Computed values

Q: What does r2SCAN give for Mo3Ru2N (P4132)?
A: The bulk modulus is 318 GPa.

Q: What does r2SCAN give for Ag3Mg4F12 (Im-3)?
A: The bulk modulus is 92 GPa.

Task: estimate the r2SCAN result for calcium ruthenium silicide (CaRu4Si2) (Cmmm, orthorhombic).
Answer: bulk modulus 178 GPa

Task: estimate the r2SCAN result for Ti2MnIr (P4/mmm).
Answer: bulk modulus 225 GPa

Task: estimate the r2SCAN result for Y3CuAg2 intermetallic (P4/mmm, tetragonal).
Answer: bulk modulus 73 GPa

Task: estimate the r2SCAN+rVV10 result for titanium vanadium telluride (Ti3VTe6) (R-3, rhombohedral).
Answer: bulk modulus 46 GPa

Task: estimate the r2SCAN result for Ni2CuGa (P4/mmm).
Answer: bulk modulus 189 GPa

Q: What does r2SCAN+rVV10 give for GeSb (C2/m, monoclinic)?
A: The bulk modulus is 32 GPa.

Q: What does r2SCAN give for strontium gold nitride (Sr2AuN) (R3m, rhombohedral)?
A: The bulk modulus is 48 GPa.

Q: What does r2SCAN give for ZrNbGe2Sb2 (P4mm)?
A: The bulk modulus is 117 GPa.

Task: estimate the r2SCAN result for magnesium iridium oxide (MgIrO4) (P21/c, monoclinic).
Answer: bulk modulus 167 GPa

Task: estimate the r2SCAN result for PtGa5 intermetallic (I4/mcm, tetragonal).
Answer: bulk modulus 99 GPa

Task: estimate the r2SCAN result for holmium gold germanide (HoAuGe) (P63mc, hexagonal).
Answer: bulk modulus 105 GPa

Task: estimate the r2SCAN result for ytterbium ruthenium boride (YbRuB4) (Pbam, orthorhombic).
Answer: bulk modulus 222 GPa

Task: estimate the r2SCAN result for La2YNi2B2N3 (I4/mmm, tetragonal).
Answer: bulk modulus 158 GPa

Q: What does r2SCAN+rVV10 give for cesium antimonide (CsSb) (P212121, orthorhombic)?
A: The bulk modulus is 14 GPa.

Task: estimate the r2SCAN result for La3Ni2Zn2 intermetallic (C2/m, monoclinic).
Answer: bulk modulus 53 GPa

Q: What does r2SCAN give for ZrZn3 intermetallic (P63/mmc, hexagonal)?
A: The bulk modulus is 112 GPa.

Task: estimate the r2SCAN result for lanthanum magnesium iridium arsenide (La2MgIr3As4) (P-4m2, tetragonal).
Answer: bulk modulus 129 GPa

Q: What does r2SCAN give for Ti4PSe5 (C2/m, monoclinic)?
A: The bulk modulus is 69 GPa.

Task: estimate the r2SCAN+rVV10 result for gallium bromide (GaBr2) (Pnna, orthorhombic).
Answer: bulk modulus 14 GPa

Task: estimate the r2SCAN+rVV10 result for AlOCl (Pca21, orthorhombic).
Answer: bulk modulus 26 GPa

Task: estimate the r2SCAN+rVV10 result for monoclinic As2Se3 (P21/c).
Answer: bulk modulus 20 GPa
As measured, As2Se3 (amorphous) has a bulk modulus of 14 GPa.

Task: estimate the r2SCAN result for SrAgAu2Ga2 intermetallic (P-3m1, trigonal).
Answer: bulk modulus 73 GPa

Q: What does r2SCAN give for Mg3RuIr2Sn3 intermetallic (P-62m, hexagonal)?
A: The bulk modulus is 127 GPa.

Q: What does r2SCAN+rVV10 give for Ba6P2NF3 (C2/m, monoclinic)?
A: The bulk modulus is 25 GPa.

Q: What does r2SCAN+rVV10 give for Ba(AsF6)2 (P-1)?
A: The bulk modulus is 25 GPa.

Task: estimate the r2SCAN result for Y2ZrPd9 intermetallic (P4/mmm, tetragonal).
Answer: bulk modulus 151 GPa

Task: estimate the r2SCAN result for ordered CoGa0.5Al0.5 (P4/mmm, tetragonal).
Answer: bulk modulus 184 GPa

Task: estimate the r2SCAN result for Co3Ga2Al2 intermetallic (R-3m, rhombohedral).
Answer: bulk modulus 134 GPa

Q: What does r2SCAN give for Mg3MnRh4 intermetallic (Pmmm, orthorhombic)?
A: The bulk modulus is 139 GPa.

Q: What does r2SCAN give for Ca3Mg3Zn2 intermetallic (P-62m, hexagonal)?
A: The bulk modulus is 32 GPa.